Calculations on an O atom (bonded to 4 In; 3.26 Å from the defect) at interstitial H (charge +1; as a hydroxyl; nearest metals In at 2.6 Å, In at 2.6 Å, In at 2.6 Å, In at 2.7 Å and In at 2.8 Å) in glassy In₂O₃ with LAK on r2SCAN geometries (remark: such values missed their lab check; a learned potential made the glass) yield a quadrupole coupling C_Q of ¹⁷O of 2.11 MHz. Calculations on an O atom (bonded to 3 Ga at 1.82 to 2.19 Å) in amorphous Ga-Zn oxide (Ga:Zn = 2:1) (defect-free, quenched sample 4) with HSE06 on r2SCAN geometries (remark: such values missed their lab check; a learned potential made the glass) yield a quadrupole coupling C_Q of ¹⁷O of 5.75 MHz. With DFT-r2SCAN, we obtain for an O atom (bonded to 4 Ga at 1.88 to 2.17 Å) in indium gallium oxide (amorphous, 1 In per 5 Ga) (melt-quench model no. 5, without defects) (remark: such values missed their lab check; a learned potential made the glass) a quadrupole coupling C_Q of ¹⁷O of -2.02 MHz and a field-gradient asymmetry η of 0.82. Calculations on an O atom (bonded to 2 Ga and 1 Zn; 3.52 Å from the defect) at an O vacancy (charge +2; the missing O was bonded to 4 Zn; nearest metals Zn at 2.3 Å, Zn at 2.5 Å, Zn at 2.7 Å, Zn at 2.7 Å and Ga at 3.3 Å) in gallium zinc oxide (amorphous, 1 Ga per 1 Zn) with DFT-r2SCAN (remark: such values missed their lab check; a learned potential made the glass) yield a quadrupole coupling C_Q of ¹⁷O of 5.26 MHz and a field-gradient asymmetry η of 0.09.